Simulation summary

| crystal | symmetry | method | vt (polycrystal) [km/s] | Debye temperature from elastic constants [K] |
|---|---|---|---|---|
| B5As2P3 | R3m | PBEsol | 6.076 | 859.3 |
| ordered Ba1.5Sr0.5CdSb2 | Cm | SevenNet-0 (machine-learned potential) | 1.595 | 158.7 |
| LuZrRu2 intermetallic | Fm-3m | PET-OMAD-S (machine-learned potential) | 2.447 | 315.8 |
| Hg6S2TeSe3 | P1 | PBEsol | 1.333 | 146.6 |
| Na3In3Se4S2 | C2/m | PBEsol | 2.188 | 255.6 |
| Y2AlGaO4S2 | I4mm | MACE-MPA-0+D3(BJ) (machine-learned potential) | 3.791 | 511.1 |
| Ga6PAs4Sb | Pmm2 | PBEsol | 2.833 | 328.4 |
| In2Ga4AsP3BiSb | C2 | PET-OMAD-S (machine-learned potential) | 2.149 | 244.0 |
| cesium silver gold iodide Cs6AgAu3I2 | I4mm | MACE-MPA-0+D3(BJ) (machine-learned potential) | 1.129 | 108.2 |
| Ca3CdRu2Zn6 | R3m | PET-OMAD-S (machine-learned potential) | 2.296 | 295.2 |
| sodium molybdenum chloride NaMoCl6 | R-3 | PBEsol | 1.460 | 166.5 |
| WMoRuPt intermetallic | Pmmm | PBEsol | 3.301 | 446.7 |
| barium lanthanum yttrium oxide Ba3La3YO9 | R3 | PBEsol | 2.378 | 300.0 |
| Cu3AgSi2Se6 | P1 | PET-OMat-S (machine-learned potential) | 2.112 | 250.6 |
| ordered Ba0.5Sr0.5InO3 | Fm-3m | HSE06 | 2.876 | 393.5 |
| ordered Hg0.5Zn0.5Se0.625S0.375 | P1 | MACE-MPA-0 (machine-learned potential) | 1.718 | 194.8 |